Computed values

1. gaseous WPhCl5, name: pentachloro(phenyl)tungsten: ωB97X-D3(BJ) W–C distance (center to ligand) 2.144 angstrom, shortest center-to-ligand W-Cl distance 2.267 angstrom, longest W–Cl distance from the central atom to a ligand 2.304 angstrom, smallest C–W–Cl valence angle 83 deg, largest angle subtended at W by C and Cl 165 deg, min ∠Cl-W-Cl 86 deg
2. the reactant complex of the gas-phase ligand exchange WH2Cp2 + AlCl3 → WH2CpCl + AlCpCl2, singlet: ωB97X-D3(BJ) W–C separation for the bond that undergoes scission in the reaction 2.26 angstrom, W-C MBO (bond broken on reaction) 2.54, Al–Cl separation for the bond that undergoes scission in the reaction 2.17 angstrom, Al-Cl MBO (bond broken on reaction) 1.01, W-Cl internuclear distance for the bond formed in going from reactants to products 3.89 angstrom, Mayer bond index of the W-Cl bond that the reaction creates 0.00